Calculated properties

crystal  space group  case  method  remark  result
amorphous InGaZnO4 (cooled at 3 K/ps)  -  In atom (neighbours O at 2.13, 2.16, 2.18 and 2.19 Å; H at 1.78 Å; nearest metal Zn at 3.13 Å; 1.78 Å from the defect) at interstitial H (charge -1; as H on metal; nearest metals In at 1.8 Å, Zn at 2.5 Å, Ga at 2.9 Å, In at 3.1 Å and Ga at 3.1 Å)  r2SCAN ΔSCF  not checked against measurements; a learned potential made the glass; usually not the lowest form at this charge; includes a lasting rearrangement of the glass; without the cell's charged background, about 0.2 eV higher per unit of positive charge  core-level In 3d binding-energy shift (relative to its element's mean in the defect-free film) -0.24 eV
monoclinic HfO2  P21/c  Ba on Hf's site next to Sn on Hf's site, charge -2, atom: Sn with 6 O at 1.95 to 2.17 Å, part of the defect  r2SCAN ΔSCF  such values missed their lab check, which had only other elements  core-level Sn 3d binding-energy shift (relative to Sn on Hf's site at charge 0) -0.50 eV; initial-state part of the Sn 3d shift (relative to Sn on Hf's site at charge 0) -0.54 eV; final-state (screening) part of the Sn 3d shift (relative to Sn on Hf's site at charge 0) 0.04 eV
amorphous SiO2 surface with 4.1 OH groups per square nanometer  -  reaction O-H* + Si2Cl6 → O-SiCl3* + SiHCl3 (first ligand exchange; SiCl3 = trichlorosilyl), simulation box cross-sectional area: 1.45 nm2  HSE06-D3(BJ)//r2SCAN+rVV10  not checked against measurements; one patch of a glass that a learned potential made  adsorption energy before reaction (negative if bound) -0.90 eV; reaction energy (from the separated reactants to the separated products) -1.37 eV; reaction energy (from the separated reactants to the separated products, at the best site found) -1.52 eV; reaction energy (from the separated reactants to the adsorbed products, before desorption) -2.16 eV; desorption energy of the gaseous product 0.80 eV
amorphous In-Ga oxide (In:Ga = 3:1)  -  O atom (bonded to 3 In; 3.47 Å from the defect) at interstitial H (charge -1; as H on metal; nearest metals In at 1.8 Å, In at 2.3 Å, Ga at 2.4 Å, Ga at 2.6 Å and Ga at 2.9 Å)  r2SCAN  such values missed their lab check; a learned potential made the glass; it may ionize in a larger cell; usually not the lowest form at this charge  quadrupole coupling C_Q of ¹⁷O 3.84 MHz; field-gradient asymmetry η 0.26